DFT results

## dried amorphous SiO2, with strained, exposed Si and 1.4 free OH per nm², C atom (bonded to 3 H and C; one of 3 alike) of intact adsorbed tBuCOOH, coverage 0.69 per nm²
PBEsol ΔSCF on r²SCAN+rVV10 geometries results
remark: not checked against measurements; one small patch, and a learned potential made the glass; the surface is metastable, as it has a lower form; at best metastable, as a reacted form is lower
core-level C 1s binding-energy shift (relative to C bonded to 3 H and C in gaseous tBuCOOH, a mean over 3 such atoms): 0.54 eV

## monoclinic HfO2 [P21/c], Os on Hf's site, charge +3, spin 1/2, about C1 symmetry, nucleus: O with 1 Os at 1.95 Å and 3 Hf at 2.23 to 2.37 Å, 1.95 Å from the atom with the most spin
r²SCAN on HSE06 geometries results
¹⁷O quadrupolar coupling constant CQ: -6.04 MHz
site spin magnetisation (Voronoi-cell integration): 0.047 electrons